{"compound": "baddeleyite (zirconium(IV) oxide)", "system": "Cl at the O position, charge +2, spin 1/2, on the O site with 3 Zr at a mean 2.09 Å, about C1 symmetry, nucleus: Zr with 7 O at 2.06 to 2.30 Å and 1 Cl at 2.95 Å, 2.19 Å from the atom with the most spin", "method": "DFT-HSE06", "remark": "this charge is never the stable one; the isotropic part is numerically unsure by about 3 MHz; the isotropic part lacks core polarization", "⁹¹Zr hyperfine interaction tensor eigenvalue closest to zero [MHz]": 6.80, "intermediate-magnitude principal value of the ⁹¹Zr hyperfine tensor [MHz]": 7.37, "largest-magnitude principal value of the ⁹¹Zr hyperfine tensor [MHz]": 8.17}
{"compound": "TiO2 (rutile)", "system": "(101) film strained 50% of the way to the lattice of RhO2, space group P21/c, the ideal rutile cell's axes", "method": "DFT (LDA)", "remark": "the same calculation in r2SCAN+rVV10 missed its lab check; r2SCAN+rVV10 missed a lab check of how strain shifts anatase's soft mode; undoped rutile TiO2 comes out much too soft", "soft-mode wavenumber along a [cm^-1]": 129, "soft phonon frequency for polarization along b [cm^-1]": 147, "soft-mode frequency along the c axis [cm^-1]": 129, "a-axis soft-mode contribution normalized to the a-axis ionic dielectric constant": 0.71, "soft-mode dielectric strength normalised to the sum over all polar phonons (E ∥ b)": 0.95, "soft-mode share of the c-axis lattice permittivity": 0.38}
{"compound": "a single Cu adatom at an A step (with a square microfacet), with Ag in every second site of its edge, of Cu(111)", "method": "RPBE", "remark": "the added element's arrangement is assumed", "energy at the lower step edge relative to the terrace [eV]": -0.408}
{"compound": "an isolated pair of neutral V and Pd atoms", "system": "lowest electronic state found, positive if the Pd end is positive", "method": "scalar-relativistic r2SCAN", "dipole moment function μ(R) at R = 1.2 Å [D]": -0.36, "dipole moment function μ(R) at R = 1.3 Å [D]": -0.73, "dipole moment function μ(R) at R = 1.4 Å [D]": -0.98, "dipole moment function μ(R) at R = 1.5 Å [D]": -1.24, "dipole moment function μ(R) at R = 1.6 Å [D]": -1.60, "dipole moment function μ(R) at R = 1.8 Å [D]": -1.47}
{"compound": "gaseous AsO2Br⁺", "system": "doublet, cation of: bromodioxoarsenic", "method": "ωB97X-D3(BJ)", "zero-point energy [eV]": 0.175}
{"compound": "Si(C6H5O7)(OH)3²⁻ (aq)", "system": "trigonal bipyramidal, singlet, ligand bound by 1 alcohol O and 1 carboxyl O, protonated at carboxyl O; ligand, in any protonation state: citrate", "method": "B3LYP-D4/C-PCM with no outer waters", "highest vibrational wavenumber in the harmonic approximation [cm^-1]": 3831}
{"compound": "amorphous Al2O3 surface with an OH density of 7.2 nm⁻²", "system": "reaction pyrrole → NC4H4* + H* (by N-H scission), supercell area of 1.11 nm²", "method": "ωB97M-V//r2SCAN+rVV10", "remark": "r2SCAN+rVV10 missed its lab check on barriers; one patch of a glass that a learned potential made; the slab has a lower form", "saddle-point energy relative to the isolated reactants [eV]": 0.27}
{"compound": "hexagonal carborundum", "space_group": "P6_3mc", "system": "substitutional N on the Si site at the (4,2) single Shockley stacking fault on the (0001) plane, 6H polytype, Zhdanov notation read towards the Si face, charge state +1", "method": "PBEsol on r2SCAN geometries", "remark": "not checked against measurements", "dopant segregation energy at the site closest to the fault plane, taken from the side of the polar fault with the lower dopant energy, negative values meaning segregation is favored [eV]": 0.104, "minimum segregation energy over sites near the planar fault, for the side of the polar fault on which the defect has the lower energy, negative if bound to the fault [eV]": 0.056}
{"compound": "beta-gallium sesquioxide", "space_group": "C2/m", "system": "Mg at the Ga position neighboring H at an interstitial site, charge 0, on the Ga site with 6 O at 1.94 to 2.07 Å, atom: O with 2 Ga at 1.80 to 1.91 Å and 1 Mg at 2.00 Å, 2.0 Å from the defect", "method": "r2SCAN ΔSCF", "remark": "such values missed their lab check", "O 1s binding energy shift with respect to the corresponding site in the pristine bulk [eV]": -0.57, "O 1s binding energy minus its site-averaged value in the defect-free lattice [eV]": -0.79, "initial-state contribution to the O 1s core-level shift relative to the same site in the perfect crystal [eV]": -0.71, "final-state contribution to the O 1s core-level shift relative to the same site in the perfect crystal [eV]": 0.14}
{"compound": "face-centered cubic lanthanum metal", "system": "DFT-r2SCAN optimised crystal structure", "method": "PBEsol + Boltzmann transport with a constant mean free path", "remark": "the same calculation in r2SCAN missed its lab check; the structure isn't fully relaxed; the lattice has imaginary phonons at 295 K in one or more functionals", "apparent carrier concentration from the magnitude of the mean Hall coefficient at 295 K [×10²² cm⁻³]": 32.2, "carrier Hall mobility normalised to a mean free path of 1 nm at 295 K [cm²/Vs]": 0.243}
{"compound": "GaAs (F-43m) with Se on 6.25% of the As sites (1.4×10²¹ cm⁻³)", "system": "periodic array of neutral dopants, at the undoped r2SCAN lattice, no spin-orbit coupling", "method": "LAK on r2SCAN geometries", "remark": "not checked against measurements", "undoped-host L-valley offset EL − Ec [eV]": 0.276, "change from undoped to doped in the band-edge-referenced energy of the L conduction valley [eV]": 0.074}
{"compound": "gas-phase dissociative ionization e⁻ + Ga(SiMe3)Cl2 → GaCl2 + SiMe3⁺ + 2 e⁻", "method": "B2GP-PLYP-D3(BJ)//ωB97X-D3(BJ)", "remark": "not checked against measurements", "thermochemical threshold at 0 K [eV]": 9.34}
{"compound": "Ru adatom on CsCl-structured RuAl(100) with Al termination", "system": "ideal surface with the energetically preferred termination", "method": "r2SCAN + transition-state theory with r2SCAN vibrations", "remark": "this method missed its lab check on pure metals' adatoms; uses lower magnetic states in which it wasn't relaxed", "log10 of the defect diffusion coefficient in cm²/s at 300 °C": -15.1, "decimal logarithm of the thickness-weighted surface mass diffusivity δD in cm³/s at 100 °C in the stoichiometric crystal": -53.3, "decimal logarithm of the thickness-weighted surface mass diffusivity δD in cm³/s at 300 °C in the stoichiometric crystal": -38.1, "decimal logarithm of the thickness-weighted surface mass diffusivity δD in cm³/s at 400 °C in the stoichiometric crystal": -33.8}
{"compound": "substitutional In at the Ta site 1.2 Å below the Si-terminated TaSi2(10-12) surface", "system": "off-site relaxation of In", "method": "r2SCAN+rVV10 on rescaled rev-vdW-DF2 geometries", "remark": "the same calculation in rev-vdW-DF2 missed its lab check on pure metals", "energy change on replacing one tantalum atom with indium drawn from gaseous InH3 less 3/2 H2, the removed atom going to solid tantalum [eV]": -0.49, "E_seg (vs. equivalent site 4.2 Å deep, negative when this site is preferred) [eV]": -3.12}
{"compound": "reaction OsOCl(g) → OsCl(g) + O(g)", "method": "PBE0-D3(BJ)//ωB97X-D3(BJ)", "remark": "not checked against measurements", "0 K bond dissociation energy [eV]": 5.91}
{"compound": "t-ZrO2:Pb (P42/nmc) with 9.38% Pb on the cation sublattice and 4.69% charge-compensating V_O on the O sublattice", "system": "cell and ions relaxed to zero stress, single Zr29Pb3O61 SQS cell", "method": "DFT-PBEsol", "remark": "not checked against measurements; the tetragonal cell is distorted, and is tetragonal only on average", "average ion-clamped dielectric constant ε∞": 5.71}
{"compound": "gaseous In(guan)3", "system": "guan: N,N'-diisopropyl-2-dimethylamidoguanidinato", "method": "PBE0-D3(BJ)", "dipole moment [D]": 0.00, "HOMO energy, E_HOMO [eV]": -5.54, "theoretical HOMO–LUMO gap [eV]": 5.28, "ZPE [kJ mol⁻¹]": 2285.2, "standard entropy S° at 298 K [J/(mol K)]": 1087, "strongest infrared absorption peak, harmonic wavenumber [cm^-1]": 1571}
{"compound": "gas-phase reaction In(NH2) → In + NH2", "method": "a collision-limit estimate on r2SCAN-D4//PBE0-D3(BJ)", "remark": "not checked against measurements; spin-orbit coupling is treated only roughly", "common logarithm of an upper bound on the high-pressure-limit rate constant in s⁻¹ at 200 °C": -16.2, "common logarithm of an upper bound on the high-pressure-limit rate constant in s⁻¹ at 300 °C": -10.7, "common logarithm of an upper bound on the high-pressure-limit rate constant in s⁻¹ at 400 °C": -6.8}
{"compound": "the reaction CH2CHCH* → CHCHCH* + H* on Al/Rh-terminated RhAl(110)", "method": "harmonic transition-state theory on optB88-vdW//rev-vdW-DF2", "remark": "the same calculation in rev-vdW-DF2 missed its lab check on barriers", "log10 kf(200 °C) in s⁻¹": 8.0, "log10 kf(300 °C) in s⁻¹": 8.8, "log10 kf(400 °C) in s⁻¹": 9.5, "log10 of the backward rate constant in site⁻¹ s⁻¹ at 300 °C and unit coverages": 8.9}
{"compound": "the gas-phase reaction Mo(NEt2)4 → Mo(NEt2)3 + NEt2", "method": "PBE0-D3(BJ)", "Mo-N bond distance to the departing ligand in the reactant complex [Å]": 1.936, "summed Wiberg-Mayer bond order to the departing ligand": 1.00, "relaxed force constant of the bond that breaks [N/m]": 335, "QTAIM charge of the leaving ligand in the reactant [e]": -0.47, "electronic dissociation energy with fragments kept at their geometries in the reactant [kJ mol⁻¹]": 382}
{"compound": "the reaction Ru(acac)2(CO)2* → Ru(CH3C(O)CHC(CH2)O)(acac)(CO)2* + H* on Ru(0001) precovered with 15.7 Si per nm²", "system": "1.59 nm² cell, acac: acetylacetonate", "method": "harmonic transition-state theory on rev-vdW-DF2", "remark": "this method missed its lab check on clean surfaces' barriers; an adsorbed state may be short-lived; the search may have missed a lower arrangement of the layer; the barrier may be too low, as DFT didn't follow the whole path", "log10 of the backward rate constant in site⁻¹ s⁻¹ at 300 °C and unit coverages": -10.1}
{"compound": "YNiIn", "space_group": "P-62m", "measured": "a = 7.486, c = 3.784 Å (Fe2P type)", "method": "DFT-r2SCAN", "unit-cell parameter a [Å]": 7.408, "c [Å]": 3.792}
{"compound": "isolated neutral K–Rh atom pair", "system": "unrestricted formalism, lowest electronic state obtained", "method": "scalar-relativistic Hartree-Fock", "remark": "unlike r2SCAN's", "excess of α over β electrons at an interatomic distance of 0.4 Å": 0.00, "excess of α over β electrons at an interatomic distance of 1.8 Å": 2, "excess of α over β electrons at an interatomic distance of 2 Å": 2}
{"compound": "reaction of HBr with GaCl2(SbH2)(H2O) in water to give GaBrCl2(H2O) and SbH3", "system": "un-ionized molecules at 1 M in pure water, without explicit solvation", "method": "ωB97M-V/SMD//B3LYP-D4", "remark": "checked against only a few measurements", "free energy of reaction ΔGr (T = 25 °C) [kJ mol⁻¹]": -54.7, "electronic reaction energy [kJ mol⁻¹]": -52.7}
{"compound": "polar orthorhombic (Pca21) HfO2 with Ce on 6.25% of the cation sites", "system": "Hf30Ce2O64 SQS (one configuration), (111) film, in-plane strain +1% biaxial, single domain, long axis labelled 1, polarization axis labelled 3 with its sense taken from the fluorite parent", "method": "DFT-r2SCAN", "remark": "not checked against measurements", "e33 [C/m²]": -1.31, "e31 [C/m²]": -2.24, "e32 [C/m²]": -1.54, "e15 [C/m²]": -0.36, "e24 [C/m²]": 0.61}
{"compound": "Pt(CH3)2* → Pt(CH3)* + CH3* over the Si-terminated (011) facet of PtSi (b < a < c)", "method": "rev-vdW-DF2", "remark": "the barrier may be too low, as DFT didn't follow the whole path; an earlier saddle may be higher", "length of the breaking Pt-C bond in the transition state [Å]": 3.02, "imaginary frequency of the transition state (magnitude, rigid slab) [cm^-1]": 22, "q_Bader(ads) at the TS [e]": -1.31, "ΔZPE‡ (forward) [eV]": -0.03}
{"compound": "gaseous TaMe4", "system": "name: tetramethyltantalum", "method": "binary-encounter-Bethe (BEB) theory on Hartree-Fock orbitals with an ωB97M-V threshold", "remark": "not checked against measurements; Hartree-Fock's electronic state may differ from DFT's; a structure keeps a stray imaginary mode", "total ionization cross section at an incident electron energy of 50 eV [Å²]": 16.9, "total ionization cross section at an incident electron energy of 70 eV [Å²]": 17.7, "total ionization cross section at an incident electron energy of 100 eV [Å²]": 17.0, "total ionization cross section at an incident electron energy of 200 eV [Å²]": 13.2, "total ionization cross section at an incident electron energy of 500 eV [Å²]": 7.66, "total ionization cross section at an incident electron energy of 1000 eV [Å²]": 4.62}
{"compound": "free-standing Hf0.5Zr0.5O2 slab (parent phase: monoclinic P21/c, orientation: (-101), cation layers: 8)", "system": "1 additional O incorporated as peroxide at each surface, cell area 35 Å², Hf and Zr on alternating atomic planes", "method": "r2SCAN+rVV10", "remark": "not checked against measurements", "mean nearest-neighbor cation–anion distance in cation layer 1 from the face with higher E_vac [Å]": 2.085, "mean nearest-neighbor cation–anion distance in cation layer 2 from the face with higher E_vac [Å]": 2.133, "mean nearest-neighbor cation–anion distance in cation layer 3 from the face with higher E_vac [Å]": 2.136, "mean nearest-neighbor cation–anion distance in cation layer 4 from the face with higher E_vac [Å]": 2.133, "mean nearest-neighbor cation–anion distance in cation layer 5 from the face with higher E_vac [Å]": 2.133, "mean nearest-neighbor cation–anion distance in cation layer 6 from the face with higher E_vac [Å]": 2.138}
{"compound": "cubic diindium trioxide", "system": "N at the O position neighboring H at an interstitial site, charge +1, spin 1/2, about C1 symmetry, nucleus: O with 4 In at 2.12 to 2.23 Å, 2.89 Å from the atom with the most spin", "method": "DD-PBE0 on HSE06 geometries", "remark": "this charge is never the stable one", "isotropic hyperfine parameter a for ¹⁷O [MHz]": -8.14, "anisotropic part b of the ¹⁷O hyperfine interaction (A∥ = a_iso + 2b) [MHz]": -7.49, "N↑ − N↓ in the atom's Voronoi cell [electrons]": 0.039}
{"compound": "oxygen vacancy (V_O) close to the interface between amorphous Al2O3 and amorphous InGaZn4O7", "system": "2.2 Å into the amorphous InGaZn4O7 from interface 1, total charge +1, reaction: H in the O vacancy → the vacancy + H on a nearby anion", "method": "HSE06 + transition-state theory with a kT/h prefactor", "remark": "one path at one site in one model; not checked against measurements", "log₁₀ of the forward reaction rate (s⁻¹) including zero-point energy at 125 °C": -6.4, "log₁₀ of the forward reaction rate (s⁻¹) including zero-point energy at 400 °C": 1.7, "log10 k_−1 (k_−1 in s⁻¹, reverse step, ZPE-corrected) at 125 °C": -5.0, "log10 k_−1 (k_−1 in s⁻¹, reverse step, ZPE-corrected) at 400 °C": 2.5}
{"compound": "gas-phase reaction BiF3 + H2O → BiF2(OH) + HF", "method": "r2SCAN-D4//PBE0-D3(BJ)", "remark": "not checked against measurements; the saddle lies below the separated products; the barrier from the reactants' complex may be much higher", "enthalpy of activation at 298 K (one step, relative to separated reactants) [kJ mol⁻¹]": -5.0}
{"compound": "Br⁻ + YBr(NH2)⁺ ion-pair channel of gas-phase YBr2(NH2) under electron impact", "method": "B2GP-PLYP-D3(BJ)//ωB97X-D3(BJ)", "remark": "not checked against measurements", "thermochemical threshold at 0 K [eV]": 7.52}